DFT results

| Compound | Space group | Case | Method | Result |
|---|---|---|---|---|
| VNbO4 | Cmmm | - | r²SCAN | density of states within about 0.2 eV of the Fermi level 0.361 states/eV per atom; spin polarisation near the Fermi level 96.12 %; largest spin moment on one atom 1.775 μB; energy relative to the P-421m structure 47.34 meV/atom |
| NbSe6Sn2 | C2/m | at 0.5 GPa | HSE06+D3(BJ) | density of states within about 0.2 eV of the Fermi level 0.117 states/eV per atom |